amorphous HfO2 with 6.7×10¹⁴ F atoms/cm², reaction Hf(NH3)* + NH3(g) → Hf(NH3)2* at a top Hf atom (originally bonded to 5 F and 1 O), 1.19 nm² surface cell | ωB97M-V//r2SCAN+rVV10 (remark: not checked against measurements; a state may be metastable; one patch of a glass that a learned potential made; the surface is metastable, as it has a lower form) | ΔE of ligand uptake: -0.64 eV
amorphous Al2O3 with 7.2×10¹⁴ F atoms/cm², reaction Al(hfac)2* + F* + Hhfac(g) → Al(hfac)3* + HF(g) at a top Al atom (originally bonded to 2 O and 2 F), 1.11 nm² surface cell | r2SCAN+rVV10 (remark: not checked against measurements; a state may be metastable; crowded by its periodic images; one patch of a glass that a learned potential made; the surface is metastable, as it has a lower form) | ΔE of ligand uptake: 0.78 eV